First-principles data

Crystal  Space group  Method  Shear modulus [GPa]  Young's modulus [GPa]
tetragonal AlFe2LiSi2  P4mm  DFT-r2SCAN  47  122
orthorhombic Co2Ga8Mn  Cmmm  DFT-r2SCAN  54  135
tetragonal CrH2  I4/mmm  DFT-r2SCAN  63  155
MgZn3S4  C2  DFT-r2SCAN  39  101